Simulation summary

When an O atom (neighbours Ga at 1.85 Å (which has 4 O), Zn at 2.01 Å (3 O), In at 2.06 Å (4 O)) in underdense amorphous InGaZnO4 of density 4.75 g/cm³ (quenched, defect-free, sample ID 2, 1 eV broadening applied, energy calibrant: measured ZnO peak) is calculated with r²SCAN with half a core hole (remark: not checked against measurements; a learned potential made the glass), the maximum cross-section σ_max of the 1st of 2 O K-edge absorption peaks is 1.02 Mb and the O K-edge absorption cross section at the 2nd of 2 peaks is 1.09 Mb.